With DFT-r2SCAN, we obtain for Ta2Nb5W5 in No. 12 a zz component of the Ta electric-field-gradient tensor in its principal axis system of 6.47 ×10²¹ V/m², a ηQ(Ta) of 0.02, an absolute value of eQV_zz/h at the tantalum nucleus of 496 MHz and a max. NQR freq. (Ta) of 106 MHz.
Calculations on Ba2Ir3CuSn4 in No. 115 with DFT-r2SCAN yield a free-carrier plasma energy without interband screening of 3.68 eV, a minimum Drude plasma frequency over polarization directions of 2.06 eV, an energy of the lowest plasmon mode of 11.87 eV, a negative of the ratio of the real to the imaginary part of the permittivity at 633 nm of 0.25, an αs (opaque sample) of 40 % and a T_vis of a 10 nm film of 34 %.
With DFT-r2SCAN, we obtain for spinel ZnCo2S4 a mean Bader atomic volume of zinc of 13.3 Å^3, a mean Bader atomic volume of cobalt of 9.2 Å^3 and a mean Bader atomic volume of sulfur of 19.6 Å^3.
Calculations on Ti2O3 in Cc with r2SCAN+U yield a Ti 3d PDOS per atom integrated over occupied states of 2.1, a Ti 3d-band center vs. VBM (occupied states) of -3.61 eV, an O 2p PDOS per atom integrated over occupied states of 5.0 and an O 2p-band center vs. VBM (occupied states) of -5.24 eV.
With DFT-r2SCAN, we obtain for Ag2Au8Sn in No. 12 a DOS at EF of 0.27 per eV per atom.
Calculations on Ti4GeSiN2 in No. 187 with DFT-r2SCAN yield a shear modulus μ of 108 GPa, a modulus of elasticity in tension of 272 GPa, a Poisson's ratio of 0.26, a calculated density of 5.32 g/cc, an incompressibility K of 184 GPa and a universal anisotropy of 0.35.
Calculations on Y2Ni3Ga in No. 194 with DFT-r2SCAN yield a zz component of the Ga electric-field-gradient tensor in its principal axis system of -1.34 ×10²¹ V/m², a ηQ(Ga) of 0.00, an absolute value of eQV_zz/h at the gallium nucleus of 5.53 MHz and a max. NQR freq. (Ga) of 2.77 MHz.
Calculations on CHKN2 in No. 19 with r2SCAN+rVV10 shifted to the HSE06 gap yield a n (E ∥ a, λ = 589 nm) of 1.75, a n (E ∥ b, λ = 589 nm) of 1.66 and a refractive index at 589 nm for light polarized along c of 1.66.
Calculations on EuPdTl2 in Cmcm with DFT-r2SCAN yield a spectral width of the hyperbolic regime of 0.00 eV and a mean imaginary part of the interband dielectric function from 800 to 2500 nm of 39.
With DFT-r2SCAN, we obtain for Zr10Al6O in No. 162 (remark: metallic, and in good metals electrons carry most of the heat) a Pugh ratio (K/G) of 2.19, a speed of sound (longitudinal) of 5.60 km s⁻¹, a transverse speed of sound of 2.98 km s⁻¹, an average acoustic velocity of 3.33 km s⁻¹, a Debye temperature θD of 369 K and a minimal lattice thermal conductivity (k_min) of 0.89 W m⁻¹ K⁻¹.
Calculations on CaMg6VO8 in No. 123 with r2SCAN+U yield a bulk modulus B0 of 158 GPa.
Calculations on K10Po4Se in I4/m with r2SCAN+rVV10 yield a K 3p PDOS per atom integrated over occupied states of 6.0, a K 3p-band center vs. VBM (occupied states) of -13.61 eV, a Po 6p PDOS per atom integrated over occupied states of 5.3, a Po 6p-band center vs. VBM (occupied states) of -0.25 eV, a Se 4p PDOS per atom integrated over occupied states of 5.4 and a Se 4p-band center vs. VBM (occupied states) of -0.49 eV.